Calculated properties

Task: estimate the r2SCAN0 result for LiNiCoF6 (space group P42nm).
Answer: bandgap calculated with the r²SCAN0 hybrid functional 4.31 eV